* InGaZnO₄ in the amorphous state, Ga atom (bonded to 4 O at 1.80 to 1.87 Å), sample 3, generated by quenching, no defect introduced: r2SCAN with semicore states (remark: such values missed their lab check; a learned potential made the glass) quadrupole coupling C_Q of ⁷¹Ga 17.9 MHz
* amorphous oxide with a metal composition of In:Ga:Zn = 1:3:2, Ga atom (bonded to 5 O; 3.73 Å from the defect) at an O vacancy holding one H (charge +1; as H on metal; the missing O was bonded to 2 In, 1 Ga and 1 Zn; nearest metals In at 2.1 Å, In at 2.2 Å, Ga at 2.2 Å, Zn at 2.6 Å and Zn at 3.6 Å): HSE06 on r2SCAN geometries (remark: such values missed their lab check; a learned potential made the glass) quadrupole coupling C_Q of ⁷¹Ga 17.4 MHz
* amorphous Ga2O3, Ga atom (bonded to 4 O; 3.13 Å from the defect) at an O vacancy holding one H (charge -1; as H on metal; the missing O was bonded to 3 Ga; nearest metals Ga at 1.3 Å, Ga at 1.8 Å, Ga at 2.5 Å, Ga at 3.0 Å and Ga at 3.1 Å): DFT-r2SCAN (remark: such values missed their lab check; a learned potential made the glass; metals trap two of the electrons, and in HSE06 such forms are almost never as stable as charge +1) quadrupole coupling C_Q of ⁷¹Ga -15.4 MHz, field-gradient asymmetry η 0.24
* amorphous In-Ga-Zn oxide (In:Ga:Zn = 1:4:1), Ga atom (bonded to 5 O; 3.64 Å from the defect) at interstitial H (charge -1; as H on metal; nearest metals Zn at 1.6 Å, Ga at 1.8 Å, Ga at 2.7 Å, Ga at 3.4 Å and Ga at 3.4 Å): DFT-r2SCAN (remark: such values missed their lab check; a learned potential made the glass; usually not the lowest form at this charge) quadrupole coupling C_Q of ⁷¹Ga 15.4 MHz, field-gradient asymmetry η 0.48
* amorphous Ga-Zn oxide (Ga:Zn = 1:1), Ga atom (bonded to 4 O; 2.27 Å from the defect) at interstitial H (charge -1; as a hydroxyl; nearest metals Zn at 2.3 Å, Ga at 2.3 Å, Ga at 2.5 Å, Ga at 3.2 Å and Zn at 3.3 Å): LAK on r2SCAN geometries (remark: such values missed their lab check; a learned potential made the glass; it may ionize in a larger cell; metals trap two of the electrons, and in HSE06 such forms are almost never as stable as charge +1; includes a lasting rearrangement of the glass) quadrupole coupling C_Q of ⁷¹Ga 13.1 MHz
* amorphous indium-gallium oxide (1:5 In:Ga), Ga atom (neighbours O at 1.85, 1.86, 1.88 and 1.90 Å; nearest metal Ga at 2.77 Å; 3.15 Å from the defect) at an O vacancy (charge +2; the missing O was bonded to 3 Ga; nearest metals Ga at 2.1 Å, Ga at 2.6 Å, Ga at 2.7 Å, Ga at 3.1 Å and Ga at 3.4 Å): LAK on r2SCAN geometries (remark: such values missed their lab check; a learned potential made the glass; includes a lasting rearrangement of the glass; the sign means little, as η is near 1) quadrupole coupling C_Q of ⁷¹Ga 10.6 MHz, field-gradient asymmetry η 0.89
* amorphous gallium-zinc oxide (2:1 Ga:Zn), Ga atom (bonded to 4 O; 3.38 Å from the defect) at an O vacancy holding two H (charge 0; as two H on metals; the missing O was bonded to 3 Ga; nearest metals Ga at 1.6 Å, Ga at 2.2 Å, Ga at 3.1 Å, Zn at 3.2 Å and Ga at 3.3 Å): HSE06 on r2SCAN geometries (remark: such values missed their lab check; a learned potential made the glass) quadrupole coupling C_Q of ⁷¹Ga -14.1 MHz
* amorphous oxide with a metal composition of In:Ga:Zn = 3:1:2, Ga atom (bonded to 4 O at 1.82 to 1.93 Å), sample 5, generated by quenching, no defect introduced: LAK on r2SCAN geometries (remark: such values missed their lab check; a learned potential made the glass; the sign means little, as η is near 1) quadrupole coupling C_Q of ⁷¹Ga 16.0 MHz
* amorphous gallium-zinc oxide (5:1 Ga:Zn), Ga atom (bonded to 4 O; 2.62 Å from the defect) at interstitial H (charge -1; as a hydroxyl; nearest metals Ga at 2.4 Å, Ga at 2.6 Å, Ga at 2.6 Å, Ga at 2.8 Å and Zn at 2.8 Å): DFT-r2SCAN (remark: such values missed their lab check; a learned potential made the glass; it may ionize in a larger cell; metals trap two of the electrons, and in HSE06 such forms are almost never as stable as charge +1; includes a lasting rearrangement of the glass) quadrupole coupling C_Q of ⁷¹Ga 17.5 MHz, field-gradient asymmetry η 0.23